Simulation summary

two-step (AB) thermal ALD of Ni on single-crystal Ni(111), A = Ni(CO)4, B = NH3 (doses: 10 Pa for 2 s then 100 Pa for 10 s, with 5 s purges) was studied in a mean-field microkinetic model on optB88-vdW//rev-vdW-DF2 (worse than guessing on published processes) (remark: this model missed its lab check; the model has no sink for the precursor's carbon, so any that stays limits growth; saturation is unsure, as dense layers rebuild the surface; unlimited, CVD-like growth from an endless supply of gas), where its net Ni growth per cycle (100 °C) equals 10 atoms/nm², its net Ni growth per cycle (300 °C) equals 160000 atoms/nm² and its net Ni growth per cycle (400 °C) equals 160000 atoms/nm².
Within a mean-field microkinetic model on rev-vdW-DF2 (worse than guessing on published processes), thermal ALD of NiSi on Ni/Si-terminated NiSi(010) (axes b < a < c) from NiCp2, then SiHCl3, then H2 (doses: 10 Pa for 2 s then 100 Pa for 10 s then 100 Pa for 10 s, with 5 s purges) (remark: this model missed its lab check; growth from the precursor alone may be false; the model has no sink for the precursor's carbon, so any that stays limits growth; some by-products' volatility is assumed; saturation is unsure, as dense layers rebuild the surface; self-limited growth, off the film's composition) is found to have a net Ni growth per cycle (400 °C) of 3.4 atoms/nm² and a net Si growth per cycle (400 °C) of 1.4 atoms/nm².